Simulation summary

Formula; Space group; Case; Theory; Surface energy [J/m2]
ThCr2Si2-type BaRh2As2; #139; (001) face, terminated by a half layer of Ba over As; r2SCAN; 0.62
K2Cu3(SeO3)4; #2; (01-1) face, terminated by O over Se; r2SCAN; 0.21